First-principles data

Formula	Space group	Theory	Remark	Energy of mixing from LiO and NaO in the P-6m2 structure [meV/atom]
NaLiO₂	P6̄m2, no. 187	r2SCAN+D3(BJ)-ATM	doubtful: the cell and its end members may not have kept one structure	185.2
Na₅LiO₆	R32, no. 155	r²SCAN	doubtful: the cell and its end members may not have kept one structure	66.22